Ga4GeSb2Te [I-42m] / r2SCAN+rVV10 / volume: 27.4 Å³/atom